Calculated properties

With DFT (LDA), we obtain for Hf₃ZrCN₃ (R3m, #160) (+0.5% strain applied along the [0001] axis) a near-Fermi-level density of states (DOS, window half-width ≈ 0.2 eV) of 0.275 states/eV per atom, an E(ε) − E(0) of 0.366 meV atom⁻¹ and a σ (uniaxial, tension positive) of 1.974 GPa. As measured, unstrained FePd (CuAuI type, P4/mmm) has an ordered moment of 2.85 μB (for Fe). Calculations on iron palladium (R-3m, #166) (-3% biaxial strain parallel to (10-10), zero out-of-plane strain) with DFT (LDA) yield a near-Fermi-level density of states (DOS, window half-width ≈ 0.2 eV) of 0.759 states/eV per atom, an average band velocity magnitude at EF of 4.179 10⁵ m/s, a spin polarization near the Fermi level of -57.90 %, a maximum local spin moment of 2.684 μ_B, an E(ε) − E(0) of 40.81 meV atom⁻¹ and a ⟨σ∥⟩ (tension positive) of -18.36 GPa. With RPBE, we obtain for NaAgSn (P6₃/mmc, #194) (cell parameters taken from NaCuSn) a near-Fermi-level density of states (DOS, window half-width ≈ 0.2 eV) of 0.354 states/eV per atom. Calculations on Ti4VCrC4 (C2/m) (-2.4% biaxial strain in the (001) plane) with DFT-r2SCAN yield a near-Fermi-level density of states (DOS, window half-width ≈ 0.2 eV) of 0.502 states/eV per atom.